Simulation summary

LDA predicts that an ultrathin sheet of rhombohedral In2SeS (space group R3m) (3 monolayers) has an electron band mass of 0.15 m₀.

revTPSS predicts that rhombohedral Ca3AsPO8 (space group R3m) has an electron band mass of 0.48 m₀.

SCAN predicts that P-AuBr has an electron band mass of 0.74 m₀.

RPBE gives rhombohedral Li2TaNbO6 (space group R-3) an electron band mass of 0.62 m₀.

PBE predicts that rhombohedral AgCu3O2 (space group R-3m) has an electron band mass of 0.96 m₀.

PBE predicts that KH2P (space group P21/m) has an electron band mass of 0.38 m₀.

PBE gives monoclinic WSSe (space group Cm) (remark: doubtful) an electron band mass of 0.50 m₀.

r²SCAN+D3(BJ)-ATM predicts that rhombohedral Ga3Al2P4As (space group R3m) has an electron band mass of 0.39 m₀.